Relaxed structures from a DFT study of these cases:
- (tert-butylimido)tris(dimethylamido)tantalum adsorbed on bare Cu(111)
- the reaction Ta(NtBu)(NMe2)3 → Ta(NtBu)(NMe2)2* + NMe2* (Ta(NtBu)(NMe2)3 = (tert-butylimido)tris(dimethylamido)tantalum) on bare Cu(111)
- the reaction Ta(NtBu)(NMe2)3 → C10H26N4Ta* + H* (by C-H scission; Ta(NtBu)(NMe2)3 = (tert-butylimido)tris(dimethylamido)tantalum) on bare Cu(111)

They can include metastable forms and reference structures, such as a clean host or a free molecule. Learned potentials proposed many of the starting structures, and made any amorphous part.

A slab (C10Cu108H27N4Ta), relaxed in r2SCAN+rVV10 with the first 54 atoms held:
150
Lattice="13.0813 0 0 -6.5407 11.3288 0 0 0 30" pbc="T T F"
Cu 2.907 0 6
Cu 7.267 0 6
Cu 11.628 0 6
Cu 0.727 1.259 6
Cu 5.087 1.259 6
Cu 9.448 1.259 6
Cu -1.454 2.518 6
Cu 2.907 2.518 6
Cu 7.267 2.518 6
Cu 0.727 3.776 6
Cu 5.087 3.776 6
Cu 9.448 3.776 6
Cu -1.454 5.035 6
Cu 2.907 5.035 6
Cu 7.267 5.035 6
Cu -3.634 6.294 6
Cu 0.727 6.294 6
Cu 5.087 6.294 6
Cu -1.454 7.552 6
Cu 2.907 7.552 6
Cu 7.267 7.552 6
Cu -3.634 8.811 6
Cu 0.727 8.811 6
Cu 5.087 8.811 6
Cu -5.814 10.07 6
Cu -1.454 10.07 6
Cu 2.907 10.07 6
Cu 1.454 0 8.056
Cu 5.814 0 8.056
Cu 10.174 0 8.056
Cu -0.727 1.259 8.056
Cu 3.634 1.259 8.056
Cu 7.994 1.259 8.056
Cu 1.454 2.518 8.056
Cu 5.814 2.518 8.056
Cu 10.174 2.518 8.056
Cu -0.727 3.776 8.056
Cu 3.634 3.776 8.056
Cu 7.994 3.776 8.056
Cu -2.907 5.035 8.056
Cu 1.454 5.035 8.056
Cu 5.814 5.035 8.056
Cu -0.727 6.294 8.056
Cu 3.634 6.294 8.056
Cu 7.994 6.294 8.056
Cu -2.907 7.552 8.056
Cu 1.454 7.552 8.056
Cu 5.814 7.552 8.056
Cu -5.087 8.811 8.056
Cu -0.727 8.811 8.056
Cu 3.634 8.811 8.056
Cu -2.907 10.07 8.056
Cu 1.454 10.07 8.056
Cu 5.814 10.07 8.056
Cu 8.719 0.004 10.087
Cu 13.053 0.002 10.142
Cu 10.912 1.24 10.116
Cu 2.18 1.255 10.091
Cu 6.54 1.252 10.087
Cu 0 2.519 10.082
Cu 4.362 2.513 10.094
Cu 8.732 2.535 10.121
Cu 2.185 3.773 10.097
Cu 6.542 3.774 10.092
Cu 10.876 3.774 10.122
Cu 0 5.03 10.089
Cu 4.362 5.036 10.094
Cu 8.735 5.008 10.145
Cu -2.182 6.292 10.095
Cu 2.179 6.288 10.093
Cu 6.542 6.294 10.09
Cu 0 7.55 10.094
Cu 8.718 7.549 10.092
Cu 4.357 7.554 10.09
Cu -2.183 8.811 10.096
Cu 2.179 8.809 10.09
Cu 6.539 8.812 10.091
Cu -4.364 10.071 10.092
Cu -0.002 10.064 10.098
Cu 4.367 10.093 10.141
Cu -2.178 11.325 10.095
Cu 5.078 1.25 12.137
Cu 9.439 1.248 12.116
Cu 0.754 1.278 12.11
Cu -1.429 2.528 12.102
Cu 2.917 2.518 12.133
Cu 7.234 2.496 12.101
Cu 0.734 3.781 12.123
Cu 5.075 3.776 12.125
Cu 2.908 5.036 12.135
Cu 7.248 5.041 12.11
Cu -1.431 5.052 12.108
Cu -3.634 6.31 12.118
Cu 0.733 6.298 12.132
Cu 5.082 6.291 12.136
Cu 2.903 7.545 12.123
Cu 7.267 7.548 12.131
Cu -1.452 7.559 12.129
Cu -3.631 8.813 12.137
Cu 0.715 8.804 12.14
Cu 5.091 8.792 12.109
Cu -5.804 10.054 12.115
Cu -1.454 10.069 12.14
Cu 2.865 10.055 12.107
Cu -3.63 11.324 12.126
Cu 0.721 11.326 12.133
Cu 11.605 0.029 12.371
Cu 9.462 3.742 12.368
N 9.377 3.721 14.402
N 5.023 11.287 14.405
H 7.515 2.695 14.492
H 3.213 10.172 14.503
H 0.506 0.551 14.56
H 1.534 2.741 14.621
H 7.395 4.456 14.607
H 0.212 5.004 14.628
H -2.192 5.191 14.567
H 4.686 9.2 14.611
Ta 10.689 1.966 14.732
H 9.234 5.819 14.698
H 6.781 10.129 14.687
H 8.226 0.53 14.88
C 8.004 3.586 14.897
C 4.231 10.159 14.904
C 9.896 4.978 14.959
C 6.375 11.118 14.953
N -1.011 2.771 15.491
C 1.432 2.755 15.711
C 0.178 4.904 15.718
C 8.382 0.625 15.963
H 7.997 3.516 15.995
H 4.171 10.188 16.002
H 1.489 1.731 16.079
H 2.276 3.315 16.119
C 0.117 3.426 16.121
H 9.958 4.92 16.056
H 1.083 5.36 16.125
H -0.684 5.455 16.093
H 6.362 11.197 16.051
N 9.612 1.342 16.265
H 7.509 1.146 16.374
H 1.862 10.939 16.379
C -0.04 3.329 17.644
C 9.813 1.466 17.693
H 10.735 2.001 17.898
H -0.066 2.284 17.96
H -0.96 3.821 17.966
H 0.803 3.817 18.137
H 9.865 0.476 18.167
H 8.978 2.004 18.16

A slab (C10Cu108H27N4Ta), relaxed in r2SCAN+rVV10 with the first 54 atoms held:
150
Lattice="13.0813 0 0 -6.5407 11.3288 0 0 0 30" pbc="T T F"
Cu 2.907 0 6
Cu 7.267 0 6
Cu 11.628 0 6
Cu 0.727 1.259 6
Cu 5.087 1.259 6
Cu 9.448 1.259 6
Cu -1.454 2.518 6
Cu 2.907 2.518 6
Cu 7.267 2.518 6
Cu 0.727 3.776 6
Cu 5.087 3.776 6
Cu 9.448 3.776 6
Cu -1.454 5.035 6
Cu 2.907 5.035 6
Cu 7.267 5.035 6
Cu -3.634 6.294 6
Cu 0.727 6.294 6
Cu 5.087 6.294 6
Cu -1.454 7.552 6
Cu 2.907 7.552 6
Cu 7.267 7.552 6
Cu -3.634 8.811 6
Cu 0.727 8.811 6
Cu 5.087 8.811 6
Cu -5.814 10.07 6
Cu -1.454 10.07 6
Cu 2.907 10.07 6
Cu 1.454 0 8.056
Cu 5.814 0 8.056
Cu 10.174 0 8.056
Cu -0.727 1.259 8.056
Cu 3.634 1.259 8.056
Cu 7.994 1.259 8.056
Cu 1.454 2.518 8.056
Cu 5.814 2.518 8.056
Cu 10.174 2.518 8.056
Cu -0.727 3.776 8.056
Cu 3.634 3.776 8.056
Cu 7.994 3.776 8.056
Cu -2.907 5.035 8.056
Cu 1.454 5.035 8.056
Cu 5.814 5.035 8.056
Cu -0.727 6.294 8.056
Cu 3.634 6.294 8.056
Cu 7.994 6.294 8.056
Cu -2.907 7.552 8.056
Cu 1.454 7.552 8.056
Cu 5.814 7.552 8.056
Cu -5.087 8.811 8.056
Cu -0.727 8.811 8.056
Cu 3.634 8.811 8.056
Cu -2.907 10.07 8.056
Cu 1.454 10.07 8.056
Cu 5.814 10.07 8.056
Cu 2.175 1.261 10.087
Cu 6.541 1.257 10.094
Cu 10.913 1.279 10.121
Cu -0.022 2.514 10.121
Cu 4.364 2.515 10.098
Cu 8.721 2.517 10.094
Cu 10.915 3.749 10.144
Cu 2.184 3.772 10.087
Cu 6.54 3.777 10.096
Cu -0.001 5.031 10.092
Cu 4.361 5.029 10.095
Cu 8.723 5.035 10.092
Cu -2.183 6.292 10.09
Cu 2.182 6.288 10.093
Cu 6.539 6.295 10.092
Cu 4.362 7.549 10.091
Cu -4.362 7.553 10.091
Cu -0.003 7.55 10.093
Cu -2.182 8.813 10.09
Cu 2.179 8.804 10.096
Cu 6.551 8.835 10.142
Cu -4.386 10.074 10.14
Cu 0.003 10.067 10.092
Cu 4.357 10.069 10.081
Cu -6.531 11.309 10.115
Cu -2.18 11.327 10.09
Cu 2.182 11.325 10.089
Cu 2.937 0.027 12.107
Cu 9.42 1.246 12.107
Cu 0.737 1.259 12.116
Cu 5.096 1.263 12.139
Cu 2.909 2.52 12.133
Cu 7.258 2.518 12.128
Cu 0.758 3.793 12.101
Cu 5.085 3.773 12.14
Cu 9.431 3.782 12.117
Cu 2.916 5.036 12.138
Cu 7.262 5.032 12.136
Cu -1.452 5.052 12.11
Cu -3.633 6.29 12.131
Cu 0.73 6.301 12.124
Cu 5.086 6.287 12.126
Cu 2.899 7.542 12.132
Cu 7.273 7.534 12.115
Cu -1.452 7.554 12.136
Cu -3.623 8.797 12.109
Cu 0.722 8.809 12.134
Cu 5.055 8.796 12.11
Cu -1.448 10.068 12.123
Cu 2.895 10.064 12.121
Cu 0.717 11.323 12.131
Cu 5.063 11.31 12.1
Cu -1.433 2.487 12.371
Cu -5.833 10.101 12.372
N -1.367 2.558 14.404
N -5.749 10.099 14.406
H 0.456 3.65 14.488
H -3.876 11.103 14.503
H 9.683 1.992 14.572
H -1.003 4.641 14.605
H 5.802 8.648 14.559
H 3.385 8.878 14.598
H -3.776 9.341 14.613
H 2.09 11.162 14.637
Ta 12.576 0.539 14.725
H 9.974 3.737 14.707
H 7.448 7.998 14.692
H 1.975 1.948 14.871
C -0.559 3.677 14.895
C -4.376 10.217 14.905
C 10.368 2.741 14.964
C 6.796 8.847 14.954
N 4.644 11.079 15.482
C 3.422 8.962 15.689
C 2.203 11.131 15.726
C 1.815 1.861 15.955
H -0.494 3.649 15.993
H -4.372 10.283 16.003
H 8.707 0.821 16.11
H 10.39 2.656 16.06
H 4.274 8.389 16.054
H 2.509 8.516 16.09
H 6.733 8.899 16.052
C 3.511 10.432 16.113
H 1.354 10.578 16.135
N 0.577 1.158 16.257
H 2.682 1.333 16.37
H 1.804 2.878 16.366
C 3.683 10.503 17.636
C 0.369 1.045 17.684
H 12.522 0.521 17.889
H 4.602 9.998 17.941
H 10.261 0.213 17.97
H 2.841 10.013 18.129
H 1.196 0.498 18.158
H 0.327 2.038 18.153

A slab (C10Cu108H27N4Ta), relaxed in r2SCAN+rVV10 with the first 54 atoms held:
150
Lattice="13.0813 0 0 -6.5407 11.3288 0 0 0 30" pbc="T T F"
Cu 2.907 0 6
Cu 7.267 0 6
Cu 11.628 0 6
Cu 0.727 1.259 6
Cu 5.087 1.259 6
Cu 9.448 1.259 6
Cu -1.454 2.518 6
Cu 2.907 2.518 6
Cu 7.267 2.518 6
Cu 0.727 3.776 6
Cu 5.087 3.776 6
Cu 9.448 3.776 6
Cu -1.454 5.035 6
Cu 2.907 5.035 6
Cu 7.267 5.035 6
Cu -3.634 6.294 6
Cu 0.727 6.294 6
Cu 5.087 6.294 6
Cu -1.454 7.552 6
Cu 2.907 7.552 6
Cu 7.267 7.552 6
Cu -3.634 8.811 6
Cu 0.727 8.811 6
Cu 5.087 8.811 6
Cu -5.814 10.07 6
Cu -1.454 10.07 6
Cu 2.907 10.07 6
Cu 1.454 0 8.056
Cu 5.814 0 8.056
Cu 10.174 0 8.056
Cu -0.727 1.259 8.056
Cu 3.634 1.259 8.056
Cu 7.994 1.259 8.056
Cu 1.454 2.518 8.056
Cu 5.814 2.518 8.056
Cu 10.174 2.518 8.056
Cu -0.727 3.776 8.056
Cu 3.634 3.776 8.056
Cu 7.994 3.776 8.056
Cu -2.907 5.035 8.056
Cu 1.454 5.035 8.056
Cu 5.814 5.035 8.056
Cu -0.727 6.294 8.056
Cu 3.634 6.294 8.056
Cu 7.994 6.294 8.056
Cu -2.907 7.552 8.056
Cu 1.454 7.552 8.056
Cu 5.814 7.552 8.056
Cu -5.087 8.811 8.056
Cu -0.727 8.811 8.056
Cu 3.634 8.811 8.056
Cu -2.907 10.07 8.056
Cu 1.454 10.07 8.056
Cu 5.814 10.07 8.056
Cu 2.18 1.248 10.081
Cu 6.553 1.282 10.122
Cu 10.907 1.261 10.081
Cu 0.004 2.515 10.09
Cu 4.375 2.539 10.123
Cu 8.692 2.517 10.121
Cu 2.18 3.775 10.083
Cu 10.899 3.775 10.082
Cu 0.003 5.034 10.091
Cu 4.374 5.009 10.121
Cu 8.692 5.033 10.122
Cu -2.174 6.288 10.083
Cu 2.18 6.3 10.083
Cu 6.552 6.267 10.122
Cu -0.001 7.551 10.091
Cu 4.36 7.55 10.082
Cu 8.72 7.55 10.083
Cu -2.183 8.805 10.092
Cu 2.176 8.812 10.091
Cu 6.532 8.813 10.082
Cu -4.364 10.064 10.091
Cu -0.008 10.064 10.082
Cu 4.358 10.073 10.091
Cu -2.181 11.327 10.082
Cu 2.178 11.327 10.083
Cu 6.54 11.327 10.09
Cu 6.54 3.774 10.356
Cu 5.074 1.232 12.086
Cu 9.485 1.22 12.081
Cu 0.713 1.251 12.131
Cu -1.447 2.513 12.121
Cu 2.855 2.499 12.081
Cu 0.709 3.774 12.131
Cu 9.472 3.775 12.085
Cu -1.448 5.034 12.124
Cu 2.856 5.048 12.086
Cu -3.596 6.325 12.086
Cu 0.713 6.296 12.133
Cu 5.071 6.313 12.086
Cu -1.445 7.557 12.133
Cu 2.9 7.555 12.124
Cu 7.278 7.601 12.082
Cu -3.626 8.823 12.132
Cu 0.727 8.796 12.133
Cu 5.082 8.816 12.121
Cu -5.814 10.08 12.132
Cu -1.457 10.06 12.124
Cu 2.913 10.053 12.131
Cu -3.64 11.32 12.121
Cu 0.735 11.275 12.086
Cu 5.096 11.318 12.131
Cu 7.306 2.444 12.398
Cu 5.004 3.774 12.398
Cu 7.307 5.103 12.399
N 7.574 2.025 14.515
N 4.509 3.751 14.515
N 7.536 5.543 14.515
H 4.205 1.647 14.588
H 9.548 2.814 14.585
H 5.866 6.857 14.591
H 5.886 0.744 14.692
H 9.445 1.065 14.661
H 2.741 2.611 14.662
H 9.491 4.723 14.687
H 2.758 4.916 14.682
H 4.241 5.854 14.687
H -3.66 6.476 14.683
H 7.432 7.644 14.661
H 0.898 11.255 14.682
Ta 6.54 3.773 14.85
C 6.914 0.823 15.041
C 8.962 1.993 14.996
C 3.787 2.566 14.998
C 3.797 4.924 15.039
C 8.908 5.572 15.04
C 6.872 6.761 14.998
H 6.93 0.828 16.139
H 8.99 2.031 16.093
H 3.805 2.524 16.094
H 3.797 4.911 16.138
H 8.897 5.579 16.138
H 6.828 6.766 16.094
N 6.54 3.774 16.64
C 6.54 3.775 18.075
H 5.31 1.992 18.202
H 8.699 3.602 18.201
H 5.611 5.731 18.2
H 7.846 2.051 18.265
H 4.395 3.506 18.266
H 7.38 5.767 18.264
C 5.312 3.012 18.59
C 7.815 3.093 18.589
C 6.493 5.22 18.588
H 5.314 2.969 19.681
H 7.852 3.116 19.681
H 6.455 5.241 19.68

A slab (C10Cu108H27N4Ta), relaxed in r2SCAN+rVV10 with the first 54 atoms held:
150
Lattice="13.0813 0 0 -6.5407 11.3288 0 0 0 30" pbc="T T F"
Cu 2.907 0 6
Cu 7.267 0 6
Cu 11.628 0 6
Cu 0.727 1.259 6
Cu 5.087 1.259 6
Cu 9.448 1.259 6
Cu -1.454 2.518 6
Cu 2.907 2.518 6
Cu 7.267 2.518 6
Cu 0.727 3.776 6
Cu 5.087 3.776 6
Cu 9.448 3.776 6
Cu -1.454 5.035 6
Cu 2.907 5.035 6
Cu 7.267 5.035 6
Cu -3.634 6.294 6
Cu 0.727 6.294 6
Cu 5.087 6.294 6
Cu -1.454 7.552 6
Cu 2.907 7.552 6
Cu 7.267 7.552 6
Cu -3.634 8.811 6
Cu 0.727 8.811 6
Cu 5.087 8.811 6
Cu -5.814 10.07 6
Cu -1.454 10.07 6
Cu 2.907 10.07 6
Cu 1.454 0 8.056
Cu 5.814 0 8.056
Cu 10.174 0 8.056
Cu -0.727 1.259 8.056
Cu 3.634 1.259 8.056
Cu 7.994 1.259 8.056
Cu 1.454 2.518 8.056
Cu 5.814 2.518 8.056
Cu 10.174 2.518 8.056
Cu -0.727 3.776 8.056
Cu 3.634 3.776 8.056
Cu 7.994 3.776 8.056
Cu -2.907 5.035 8.056
Cu 1.454 5.035 8.056
Cu 5.814 5.035 8.056
Cu -0.727 6.294 8.056
Cu 3.634 6.294 8.056
Cu 7.994 6.294 8.056
Cu -2.907 7.552 8.056
Cu 1.454 7.552 8.056
Cu 5.814 7.552 8.056
Cu -5.087 8.811 8.056
Cu -0.727 8.811 8.056
Cu 3.634 8.811 8.056
Cu -2.907 10.07 8.056
Cu 1.454 10.07 8.056
Cu 5.814 10.07 8.056
Cu 0.002 0.01 10.086
Cu 4.361 0.001 10.093
Cu 2.177 1.261 10.087
Cu 6.541 1.256 10.092
Cu 10.916 1.284 10.129
Cu 4.356 2.517 10.09
Cu 8.722 2.521 10.087
Cu -2.167 3.761 10.149
Cu 6.545 3.776 10.083
Cu 4.359 5.03 10.085
Cu 8.725 5.034 10.083
Cu -2.171 6.276 10.101
Cu 2.178 6.286 10.093
Cu 6.547 6.294 10.088
Cu 0 7.542 10.086
Cu 4.358 7.548 10.088
Cu -4.36 7.555 10.087
Cu -2.184 8.814 10.084
Cu 2.175 8.807 10.083
Cu 6.538 8.812 10.09
Cu -4.359 10.072 10.086
Cu -0.004 10.065 10.091
Cu 4.355 10.064 10.081
Cu 2.177 11.321 10.081
Cu -0.016 2.548 10.224
Cu 2.141 3.771 10.151
Cu 0.002 5.01 10.162
Cu 0.759 1.234 12.114
Cu 5.094 1.249 12.132
Cu 9.402 1.236 12.079
Cu 2.922 2.491 12.115
Cu 7.256 2.516 12.124
Cu 5.103 3.765 12.102
Cu 9.42 3.786 12.12
Cu 2.926 5.048 12.098
Cu 7.26 5.033 12.126
Cu 0.732 6.309 12.116
Cu 5.106 6.303 12.108
Cu 9.426 6.301 12.097
Cu -1.453 7.567 12.086
Cu 2.91 7.565 12.115
Cu 7.265 7.554 12.13
Cu -3.632 8.809 12.125
Cu 0.729 8.814 12.125
Cu 5.087 8.799 12.125
Cu -5.801 10.05 12.115
Cu -1.455 10.068 12.13
Cu 2.899 10.06 12.119
Cu -3.624 11.312 12.13
Cu 0.713 11.316 12.129
Cu 5.089 11.292 12.071
Cu -1.471 5.025 12.206
Cu 11.582 2.503 12.397
Cu 0.772 3.791 12.548
H 3.519 4.705 13.97
H 5.11 11.252 14.187
H 9.471 1.049 14.44
H -3.486 6.698 14.375
N 11.369 2.003 14.53
H 3.025 2.309 14.489
H -1.299 7.79 14.467
H 0.048 0.829 14.599
H 9.406 2.786 14.72
N 0.89 3.96 14.681
C 12.06 0.747 14.804
H 2.609 6.02 14.774
Ta -0.949 3.923 14.855
C 3.093 5.054 14.928
H 0.128 6.845 14.937
C 9.974 1.882 14.959
N -1.684 5.776 14.977
H 9.406 5.079 15.064
C -3.104 6.006 15.148
C -0.93 7.003 15.148
C 2.784 2.641 15.507
C 2.12 4.018 15.482
H 3.949 5.188 15.594
H 11.914 0.43 15.844
H 2.116 1.899 15.95
H 9.914 1.698 16.038
H 3.714 2.665 16.08
H -3.319 6.464 16.123
H -1.04 7.387 16.172
N -1.248 3.701 16.848
C 1.8 4.453 16.921
H 1.275 5.411 16.925
H -0.329 1.797 16.955
H 1.185 3.717 17.429
H -1.847 5.66 17.353
H 2.732 4.567 17.478
C -0.922 2.476 17.562
C -1.607 4.713 17.824
H 11.258 1.947 17.902
H -2.474 4.391 18.418
H -0.333 2.702 18.461
H -0.78 4.884 18.529

A slab (C10Cu108H27N4Ta), relaxed in r2SCAN+rVV10 with the first 54 atoms held:
150
Lattice="13.0813 0 0 -6.5407 11.3288 0 0 0 30" pbc="T T F"
Cu 2.907 0 6
Cu 7.267 0 6
Cu 11.628 0 6
Cu 0.727 1.259 6
Cu 5.087 1.259 6
Cu 9.448 1.259 6
Cu -1.454 2.518 6
Cu 2.907 2.518 6
Cu 7.267 2.518 6
Cu 0.727 3.776 6
Cu 5.087 3.776 6
Cu 9.448 3.776 6
Cu -1.454 5.035 6
Cu 2.907 5.035 6
Cu 7.267 5.035 6
Cu -3.634 6.294 6
Cu 0.727 6.294 6
Cu 5.087 6.294 6
Cu -1.454 7.552 6
Cu 2.907 7.552 6
Cu 7.267 7.552 6
Cu -3.634 8.811 6
Cu 0.727 8.811 6
Cu 5.087 8.811 6
Cu -5.814 10.07 6
Cu -1.454 10.07 6
Cu 2.907 10.07 6
Cu 1.454 0 8.056
Cu 5.814 0 8.056
Cu 10.174 0 8.056
Cu -0.727 1.259 8.056
Cu 3.634 1.259 8.056
Cu 7.994 1.259 8.056
Cu 1.454 2.518 8.056
Cu 5.814 2.518 8.056
Cu 10.174 2.518 8.056
Cu -0.727 3.776 8.056
Cu 3.634 3.776 8.056
Cu 7.994 3.776 8.056
Cu -2.907 5.035 8.056
Cu 1.454 5.035 8.056
Cu 5.814 5.035 8.056
Cu -0.727 6.294 8.056
Cu 3.634 6.294 8.056
Cu 7.994 6.294 8.056
Cu -2.907 7.552 8.056
Cu 1.454 7.552 8.056
Cu 5.814 7.552 8.056
Cu -5.087 8.811 8.056
Cu -0.727 8.811 8.056
Cu 3.634 8.811 8.056
Cu -2.907 10.07 8.056
Cu 1.454 10.07 8.056
Cu 5.814 10.07 8.056
Cu 4.358 0.005 10.094
Cu 8.724 -0.001 10.092
Cu 2.184 1.257 10.093
Cu 6.54 1.259 10.092
Cu 10.899 1.251 10.094
Cu -0.002 2.511 10.095
Cu 4.374 2.546 10.148
Cu 8.72 2.52 10.091
Cu -2.176 3.77 10.094
Cu 2.181 3.778 10.104
Cu 6.516 3.782 10.141
Cu -0.001 5.032 10.093
Cu 4.361 5.013 10.098
Cu 8.726 5.031 10.091
Cu -2.18 6.292 10.095
Cu 2.182 6.292 10.086
Cu 6.548 6.292 10.065
Cu -4.355 7.553 10.091
Cu -0.001 7.552 10.093
Cu 4.361 7.572 10.098
Cu -2.176 8.814 10.094
Cu 2.181 8.807 10.102
Cu 6.516 8.802 10.141
Cu 4.374 10.039 10.148
Cu -4.362 10.064 10.092
Cu -0.002 10.073 10.094
Cu 6.54 11.325 10.092
Cu 5.106 6.293 12.038
Cu 2.911 0 12.132
Cu 11.631 0 12.124
Cu 0.723 1.256 12.135
Cu 5.09 1.254 12.124
Cu 9.452 1.255 12.132
Cu 2.885 2.511 12.121
Cu 7.281 2.503 12.11
Cu 11.627 2.512 12.138
Cu 0.717 3.773 12.126
Cu 9.454 3.773 12.127
Cu -1.458 5.028 12.133
Cu 2.888 5.059 12.133
Cu 7.301 5.061 12.116
Cu -3.611 6.292 12.144
Cu 0.704 6.291 12.119
Cu 2.887 7.526 12.132
Cu 7.302 7.523 12.115
Cu -1.457 7.556 12.133
Cu -3.627 8.81 12.128
Cu 0.717 8.811 12.125
Cu -5.8 10.081 12.112
Cu -1.456 10.071 12.138
Cu 2.886 10.073 12.12
Cu 0.723 11.327 12.134
Cu 5.08 3.831 12.369
Cu 5.081 8.752 12.369
N 5.102 4.082 14.401
N 5.112 8.504 14.4
H 7.226 4.064 14.522
H 1.035 5.003 14.547
H 7.236 8.505 14.518
H 3.061 3.551 14.573
H 1.051 7.633 14.561
H 3.076 9.054 14.573
H 6.465 2.478 14.684
Ta 4.833 6.294 14.687
H 6.488 10.098 14.68
H 4.193 2.208 14.818
H 4.221 10.386 14.821
C 6.359 3.543 14.936
H 7.714 6.283 14.873
C 6.374 9.033 14.933
C 4.025 3.278 15.001
C 4.042 9.317 15.002
N 3.219 6.299 15.418
C 1.11 5.066 15.638
C 1.126 7.557 15.651
H 6.383 3.64 16.031
H 1.57 4.151 16.009
H 0.097 5.131 16.041
C 1.915 6.304 16.048
C 7.506 6.285 15.951
H 1.598 8.462 16.032
H 6.399 8.938 16.028
H 3.981 3.437 16.089
H 0.112 7.501 16.054
H 3.997 9.156 16.089
N 6.076 6.29 16.223
H 7.986 5.395 16.377
H 7.992 7.171 16.376
C 2.1 6.295 17.571
C 5.815 6.291 17.647
H 4.746 6.296 17.835
H 2.643 5.402 17.886
H 2.651 7.18 17.896
H 6.254 5.404 18.125
H 1.125 6.298 18.064
H 6.264 7.171 18.126

A slab (C10Cu108H27N4Ta), relaxed in r2SCAN+rVV10 with the first 54 atoms held:
150
Lattice="13.0813 0 0 -6.5407 11.3288 0 0 0 30" pbc="T T F"
Cu 2.907 0 6
Cu 7.267 0 6
Cu 11.628 0 6
Cu 0.727 1.259 6
Cu 5.087 1.259 6
Cu 9.448 1.259 6
Cu -1.454 2.518 6
Cu 2.907 2.518 6
Cu 7.267 2.518 6
Cu 0.727 3.776 6
Cu 5.087 3.776 6
Cu 9.448 3.776 6
Cu -1.454 5.035 6
Cu 2.907 5.035 6
Cu 7.267 5.035 6
Cu -3.634 6.294 6
Cu 0.727 6.294 6
Cu 5.087 6.294 6
Cu -1.454 7.552 6
Cu 2.907 7.552 6
Cu 7.267 7.552 6
Cu -3.634 8.811 6
Cu 0.727 8.811 6
Cu 5.087 8.811 6
Cu -5.814 10.07 6
Cu -1.454 10.07 6
Cu 2.907 10.07 6
Cu 1.454 0 8.056
Cu 5.814 0 8.056
Cu 10.174 0 8.056
Cu -0.727 1.259 8.056
Cu 3.634 1.259 8.056
Cu 7.994 1.259 8.056
Cu 1.454 2.518 8.056
Cu 5.814 2.518 8.056
Cu 10.174 2.518 8.056
Cu -0.727 3.776 8.056
Cu 3.634 3.776 8.056
Cu 7.994 3.776 8.056
Cu -2.907 5.035 8.056
Cu 1.454 5.035 8.056
Cu 5.814 5.035 8.056
Cu -0.727 6.294 8.056
Cu 3.634 6.294 8.056
Cu 7.994 6.294 8.056
Cu -2.907 7.552 8.056
Cu 1.454 7.552 8.056
Cu 5.814 7.552 8.056
Cu -5.087 8.811 8.056
Cu -0.727 8.811 8.056
Cu 3.634 8.811 8.056
Cu -2.907 10.07 8.056
Cu 1.454 10.07 8.056
Cu 5.814 10.07 8.056
Cu 8.721 0.001 10.103
Cu 13.056 0.006 10.141
Cu 10.901 1.237 10.099
Cu 2.185 1.254 10.091
Cu 6.538 1.255 10.093
Cu 0.006 2.516 10.066
Cu 4.36 2.516 10.095
Cu 8.721 2.516 10.085
Cu -2.18 3.795 10.099
Cu 2.185 3.778 10.091
Cu 6.539 3.776 10.093
Cu -0.025 5.026 10.142
Cu 4.364 5.038 10.095
Cu 8.721 5.03 10.102
Cu -2.167 6.262 10.148
Cu 2.178 6.288 10.092
Cu 6.538 6.297 10.094
Cu -0.001 7.549 10.092
Cu -4.358 7.552 10.092
Cu 4.358 7.558 10.094
Cu -2.183 8.802 10.094
Cu 2.183 8.809 10.092
Cu 6.539 8.812 10.091
Cu -4.362 10.072 10.091
Cu -0.003 10.063 10.095
Cu 4.373 10.099 10.148
Cu -2.177 11.322 10.094
Cu -1.435 2.516 12.04
Cu 0.76 1.285 12.116
Cu 5.081 1.251 12.133
Cu 9.426 1.282 12.131
Cu 2.928 2.516 12.142
Cu 7.243 2.515 12.118
Cu 0.76 3.747 12.118
Cu 9.426 3.749 12.131
Cu 5.082 3.779 12.132
Cu 2.912 5.034 12.129
Cu 7.256 5.035 12.124
Cu 0.739 6.304 12.112
Cu 5.084 6.295 12.138
Cu 9.425 6.297 12.119
Cu -1.451 7.553 12.124
Cu 2.91 7.552 12.133
Cu 7.262 7.551 12.134
Cu -3.631 8.808 12.132
Cu 0.722 8.808 12.135
Cu 5.089 8.807 12.124
Cu -5.802 10.056 12.111
Cu -1.456 10.064 12.138
Cu 2.884 10.063 12.12
Cu -3.629 11.325 12.127
Cu 0.716 11.325 12.125
Cu 11.619 0.056 12.367
Cu -1.463 4.976 12.369
N 11.634 0.309 14.4
N -1.451 4.725 14.401
H 0.677 0.304 14.526
H 7.562 1.196 14.545
H 7.56 3.826 14.539
H 0.672 4.736 14.531
H 9.59 5.267 14.562
H 3.056 11.091 14.565
Ta 11.351 2.516 14.691
H -0.084 6.324 14.689
H 6.466 10.042 14.681
H -2.352 6.604 14.815
H 4.198 9.757 14.817
H 1.152 2.52 14.9
C -0.194 5.259 14.942
C 6.354 11.105 14.937
C -2.528 5.534 14.996
C 4.02 10.827 14.998
N 9.734 2.515 15.415
C 7.635 1.267 15.636
C 7.631 3.758 15.631
H 8.103 0.358 16.013
H 6.62 1.324 16.037
C 0.934 2.518 15.977
C 8.427 2.515 16.04
H 6.616 3.699 16.03
H 8.096 4.67 16.005
H -0.175 5.164 16.037
H 6.374 11.198 16.032
H -2.579 5.374 16.084
H 3.971 10.987 16.085
N -0.498 2.517 16.236
H 1.413 1.63 16.406
H 1.412 3.407 16.408
C 8.605 2.518 17.564
C -0.771 2.517 17.657
H 11.24 2.516 17.837
H 9.15 1.63 17.889
H 9.15 3.408 17.885
H -0.33 1.633 18.139
H 7.628 2.519 18.051
H -0.331 3.401 18.139
